Compound  Space group  Case  Method  Mean atomic volume [Å³/atom]
Sc$_{6}$MgZnO$_{2}$  Fm-3m, cubic  biaxially strained by +1.6% in the (110) plane  r²SCAN+D3(BJ)  17
Mg$_{3}$Sn$_{3}$Se$_{2}$Te$_{4}$  C2/m, monoclinic  +1% [001] uniaxial strain  DFT (PBEsol)  27